formula  space group  method  result
SrMg2BiSb  P3m1, no. 156  r²SCAN shifted to the HSE06 gap + spin-orbit coupling  refractive index at long wavelengths 3.14; electronic permittivity 9.86; refractive index at 589 nm 4.06; birefringence at long wavelengths 0.029; birefringence at 589 nm 0.138; onset of direct absorption at 1 per μm 1.33 eV
Cs7Fe4Te8  Cc, no. 9  r²SCAN+rVV10 shifted to the HSE06 gap  refractive index at long wavelengths 2.40; electronic permittivity 5.74; refractive index at 589 nm 2.61; birefringence at long wavelengths 0.021; birefringence at 589 nm 0.167; onset of direct absorption at 1 per μm 1.51 eV
TaF5  C2/c  r²SCAN+rVV10 shifted to the HSE06 gap  refractive index at long wavelengths 1.58; electronic permittivity 2.49; refractive index at 589 nm 1.59; birefringence at long wavelengths 0.114; birefringence at 589 nm 0.121; Abbe number 59
NaIn5S8  F-43m  r²SCAN shifted to the HSE06 gap  refractive index at long wavelengths 2.48; electronic permittivity 6.15; refractive index at 589 nm 2.76; onset of direct absorption at 1 per μm 2.09 eV; calculated onset above band gap 0.73 eV; onset of direct absorption at 10 per μm 2.99 eV
Tl2SrCdCl6  R-3, no. 148  r²SCAN+rVV10 shifted to the HSE06 gap  refractive index at long wavelengths 1.86; electronic permittivity 3.44; refractive index at 589 nm 1.90; birefringence at long wavelengths 0.029; birefringence at 589 nm 0.031; Abbe number 29
LiBeP  P4/nmm, no. 129  r²SCAN shifted to the HSE06 gap  refractive index at long wavelengths 2.80; electronic permittivity 7.84; refractive index at 589 nm 3.01; birefringence at long wavelengths 0.124; birefringence at 589 nm 0.151; onset of direct absorption at 1 per μm 3.04 eV
KLi2AcCl6  R3, no. 146  r²SCAN+rVV10 shifted to the HSE06 gap  refractive index at long wavelengths 1.76; electronic permittivity 3.09; refractive index at 589 nm 1.78; birefringence at long wavelengths 0.015; birefringence at 589 nm 0.015; Abbe number 44
AgTaF6  P-31c  r²SCAN shifted to the HSE06 gap  refractive index at long wavelengths 1.53; electronic permittivity 2.34; refractive index at 589 nm 1.55; birefringence at long wavelengths 0.020; birefringence at 589 nm 0.022; Abbe number 50
RbAu3S2  P-3m1  r²SCAN+rVV10 shifted to the HSE06 gap  refractive index at long wavelengths 2.51; electronic permittivity 6.31; refractive index at 589 nm 2.76; birefringence at long wavelengths 0.250; birefringence at 589 nm 0.397; onset of direct absorption at 1 per μm 2.73 eV
KGdSiS4  P2_1, no. 4  r²SCAN+rVV10 shifted to the HSE06 gap  refractive index at long wavelengths 2.15; electronic permittivity 4.62; refractive index at 589 nm 2.23; birefringence at long wavelengths 0.080; birefringence at 589 nm 0.096; Abbe number 21
CsRbSnF4  I4mm, no. 107  r²SCAN+rVV10 shifted to the HSE06 gap  refractive index at long wavelengths 1.61; electronic permittivity 2.59; refractive index at 589 nm 1.64; birefringence at long wavelengths 0.054; birefringence at 589 nm 0.068; Abbe number 26
Sc2(SeO3)(SeO4)(TeO3)  P2_1/c, no. 14  r²SCAN shifted to the HSE06 gap  refractive index at long wavelengths 1.84; electronic permittivity 3.40; refractive index at 589 nm 1.88; birefringence at long wavelengths 0.108; birefringence at 589 nm 0.118; Abbe number 36
Cs2Cu2GeBr6  C2/m  r²SCAN+rVV10 shifted to the HSE06 gap  refractive index at long wavelengths 2.15; electronic permittivity 4.62; refractive index at 589 nm 2.38; birefringence at long wavelengths 0.063; birefringence at 589 nm 0.065; onset of direct absorption at 1 per μm 2.31 eV
Ac2PuO6  Pnnm  r²SCAN shifted to the HSE06 gap  refractive index at long wavelengths 1.89; electronic permittivity 3.59; refractive index at 589 nm 1.94; birefringence at long wavelengths 0.071; birefringence at 589 nm 0.073; Abbe number 25
AgSbSiO5  Pnna, no. 52  r²SCAN shifted to the HSE06 gap  refractive index at long wavelengths 1.76; electronic permittivity 3.11; refractive index at 589 nm 1.79; birefringence at long wavelengths 0.029; birefringence at 589 nm 0.031; Abbe number 45
Rb2O2  Cmce, no. 64  r²SCAN shifted to the HSE06 gap  refractive index at long wavelengths 1.61; electronic permittivity 2.61; refractive index at 589 nm 1.64; birefringence at long wavelengths 0.095; birefringence at 589 nm 0.106; Abbe number 29